rhombohedral indium gallium oxide InGa₃O₆ [R3], neutral Ga vacancy (V(Ga)) (site 1 of 3), 40-atom cell, chemical potentials of the pure elements by r²SCAN → formation enthalpy 9.39 eV